DFT results

compound; space group; system; theory; remark; net spin moment [μ_B/atom]
MnAl2Ge; Cmcm; spins alternating (001) planes; PBEsol+SOC; -; 0.00
Na2AlNiO4; P2/m; -; HSE06; not the ground state; 0.00
AlVHf2; No. 123; -; TASK; -; 0.47
FeZnPb2O6; R3; on the lattice of FeZnSn2O6; PBEsol; -; 0.18